Simulation summary

## Pca2_1 HfO2 (100) slab in vacuum (6 cation layers), polarization along c, 1×2 in-plane cell, no adsorbates, 1 Ce-for-Hf substitutions per 51 Å² cell, dopants one cation layer below the surface
r2SCAN on r2SCAN+rVV10 geometries results
remark: not checked against measurements
dopant solution energy per Ce atom, fluorite CeO2 consumed and monoclinic HfO2 released: 0.579 eV per Ce
ΔE_vac(doped) − ΔE_vac(undoped) with ΔE_vac taken as dopant-side face minus far face: -0.11 eV

## Pca2_1 Hf0.5Zr0.5O2 (001) slab in vacuum (6 cation layers), polar axis c, Hf and Zr in alternate planes, 1×2 cell, with 2 × (OH⁻ added on the positive face and H⁺ added on the negative face), doped with 1 Ce for Hf per 53 Å² cell, dopants in the outermost cation layer at the polarization's positive face
one-shot HSE06 on r2SCAN+rVV10 orbitals and geometries results
remark: not checked against measurements
dopant solution energy per Ce atom, fluorite CeO2 consumed and monoclinic HfO2 released: -0.258 eV per Ce